Compound, Space group, System, Functional, Ion (p-type FET) [μA/μm]
SbSe2, C2/m, "carriers: holes, level: amset, length: 16, thickness: 5, oxide: 1, gates: 2, supply: 0.7, off: -8", "DEVSIM, from AMSET on r²SCAN's bands", 2
hexagonal InAlO3, #194, "carriers: holes, level: amset, length: 16, thickness: 5, oxide: 1, gates: 2, supply: 0.7, off: -8", "DEVSIM, from AMSET on r²SCAN's bands", 395